Task: estimate the r2SCAN meta-GGA result for Ag₃CmF₇ (space group Cm).
Answer: calculated electronic band gap 0.00 eV

Q: What does r2SCAN meta-GGA give for Y₃Mg₃PtAu₂ (space group P6̄2m)?
A: The (ρλ)_max (worst transport axis) is 22.3 ×10⁻¹⁶ Ω m².

Task: estimate the r2SCAN meta-GGA result for ScTi₉N₉ (space group P1̄).
Answer: 3d orbital population per Sc atom (occupied states) 1.6, scandium 3d band centre (filled states only, Fermi level at zero) -4.31 eV, 3d orbital population per Ti atom (occupied states) 2.5, titanium 3d band centre (filled states only, Fermi level at zero) -3.61 eV, 2p orbital population per N atom (occupied states) 4.2 and nitrogen 2p band centre (filled states only, Fermi level at zero) -5.41 eV

Q: What does r2SCAN meta-GGA give for Ti₂Ta₃W₂ (space group C2/m)?
A: The mean Bader basin volume V_Bader of Ti is 11.0 Å3, the mean Bader basin volume V_Bader of Ta is 18.9 Å3 and the mean Bader basin volume V_Bader of W is 20.2 Å3.

Q: What does r2SCAN+U give for UO₂ (urania) (space group Fm3̄m)?
A: The unsigned on-site spin magnetic moment (U, w/ SOC) is 1.61 μB.

Task: estimate the r2SCAN meta-GGA result for NaAg2AcF8 (space group I422).
Answer: Néel temperature 7.2 K, mean-field ordering temperature 9.2 K, Curie–Weiss temperature -5.5 K, bandwidth of spin-wave excitations 6.8 meV, maximum magnon velocity v_max 3.2 km s⁻¹ and velocity of the slowest spin waves 1.7 km s⁻¹

Task: estimate the HSE06 hybrid DFT result for C₁₆H₁₀Br₁₂ (space group P1̄).
Answer: calculated electronic band gap 3.34 eV

Q: What does r2SCAN meta-GGA give for BaUZrO₆ (space group P3̄1c)?
A: The V/N is 17.3 Å³ per atom.